First-principles data

Crystal	System	Theory	Remark	Result
gaseous Hf2(acac)2(OiPr)6 in the saturated vapor over solid Hf2(acac)2(OiPr)6	molecular crystal, space group P-1, 1 formula unit per primitive cell, hypothetical packing copied from the Zr analogue	r2SCAN-D4//rev-vdW-DF2	the same calculation in rev-vdW-DF2 missed its lab check on differences between like compounds; melting and decomposition are ignored; this method overstates metal-organics' vapor pressures, on average over tenfold	mole fraction (at the temperature where the vapor pressure is 1 Torr) 1
hydroxyl-covered monoclinic HfO2(-111) with OH densities of 2.3 nm⁻² (terminal) and 2.3 nm⁻² (bridging)	C atom (bonded to 2 H, N and C; one of 2 alike) of intact adsorbed SiH3(NEt2), coverage 0.76 per nm²	r2SCAN on r2SCAN+rVV10 geometries	-	Bader charge of C (ground state) 0.31 e; Bader charge of C (with the core hole, counting its charge) -0.79 e; adsorbate's gain of Bader electrons with the core hole (which overstates the charge transfer) 0.17; range of the initial-state C 1s shifts over the like atoms (highest less lowest) 0.34 eV
CH2CH(CH2)O adsorbed on the Rh (100) facet	-	rev-vdW-DF2	this method missed its lab check	formation energy (against CH4(g), H2O(g) and H2(g)) 2.36 eV
alpha-quartz SiO2	Zr-vacancy pair (ZrSi–VSi), in its lowest form at each charge	r²SCAN	not checked against measurements	lowest principal value of the elastic dipole (positive if it expands the crystal) (charge 0) -6.0 eV; middle principal value of the elastic dipole (positive if it expands the crystal) (charge 0) 3.8 eV; highest principal value of the elastic dipole (positive if it expands the crystal) (charge 0) 4.5 eV
clean cobalt (0001) surface	ordered monolayer of the carboxylic acid C11H5F17O2 (R-COOH → RCOO* + ½ H2, R = 1H,1H,2H,2H-perfluorodecyl), 3.17 molecules per nm², 1 per cell	BEEF-vdW on rev-vdW-DF2 geometries	not checked against measurements; uncertain by about 0.2 μB	change in the ferromagnetic slab's spin moment on coating 0.0 μB per molecule
otherwise clean InN(10-10) surface	reaction C2H5* + H* → C2H6(g) (recombinative desorption) at two top atoms that face each other across a trough (In-C2H5 and N-H), 1.61 nm² cell	RPBE//r2SCAN+rVV10	r2SCAN+rVV10 missed its lab check on barriers	activation barrier (largest rise from a minimum to a saddle) 1.71 eV; reverse barrier (from the adsorbed products) 0.89 eV
Sc in place of one Co atom 3.0 Å below the Co/Si-terminated CoSi(100) surface	-	r2SCAN+rVV10 on rescaled rev-vdW-DF2 geometries	the same calculation in rev-vdW-DF2 missed its lab check on pure metals; the slab may have a lower magnetic state; the clean slab may be magnetic	substitution energy (Sc taken from solid Sc, Co returned to ferromagnetic solid Co) 1.31 eV
gas-phase dissociative ionization e⁻ + ScCp2(SH) → ScCp(SH) + Cp⁺ + 2 e⁻	-	PBE0-D3(BJ)//ωB97X-D3(BJ)	not checked against measurements	thermochemical threshold energy at 0 K 12.52 eV